Simulation summary

compound; space group; method; result
Nb2Pt9Al; P4/mmm, no. 123; r²SCAN; ρλ figure of merit along the worst transport axis 47.7 ×10⁻¹⁶ Ω m²
MgPt2Al2; Pmmn; r²SCAN; ρλ figure of merit along the worst transport axis 15.5 ×10⁻¹⁶ Ω m²
Zr3FeAl3Sn2; P-62m, no. 189; r²SCAN; ρλ figure of merit along the worst transport axis 95.3 ×10⁻¹⁶ Ω m²
TaW3Mo8; Immm, no. 71; r²SCAN; ρλ figure of merit along the worst transport axis 8.75 ×10⁻¹⁶ Ω m²
Mg5In6Ga; Immm, no. 71; r²SCAN; ρλ figure of merit along the worst transport axis 12.2 ×10⁻¹⁶ Ω m²
ZrMnRu2; P4/mmm; r²SCAN; "ρλ figure of merit along the worst transport axis 13.2 ×10⁻¹⁶ Ω m²; current spin polarization -4 %"
MnRhIr2; I4/mmm; r²SCAN; ρλ figure of merit along the worst transport axis 11.2 ×10⁻¹⁶ Ω m²
Sc4CoPd3; P4/mmm; r²SCAN; ρλ figure of merit along the worst transport axis 34.2 ×10⁻¹⁶ Ω m²